DFT results

Task: estimate the PBE result for ordered SnS0.5Se0.5 (space group R-3m) (-1.5% biaxial strain parallel to (11-20), zero out-of-plane strain).
Answer: E_strain 4.896 meV/atom and average of the two in-plane principal stresses (tension taken as positive) -1.996 GPa

Task: estimate the PBE result for AlWMo (space group Imm2) (pressure: 4 GPa).
Answer: theoretical band gap 0.00 eV

Q: What does PBE give for Ce2CoAgIn (space group Pmc21) (+1% equibiaxial strain in (100)) (remark: doubtful)?
A: The near-E_F spin polarization is 14.65 %.

In the lab, unstrained LiBiO3 (Pccn) shows a band gap of 1.63 eV.
Q: What does HSE06@PBE give for LiBiO3 (space group R-3c) (-3% biaxial strain in the (0001) plane)?
A: The theoretical band gap is 1.85 eV.